Computed values

Calculations on CH3CH2O adsorbed on Rh(111) precovered with 9.9 CO per nm² (1.01 nm² cell) with rev-vdW-DF2 yield a shortest interfacial O–Rh bond, adsorbate O to surface Rh of 2.08 Å, an intra-adsorbate C–H bond length of 1.10 Å, a C-C bond length of the adsorbed species of 1.51 Å and an intra-adsorbate C–O bond length of 1.47 Å.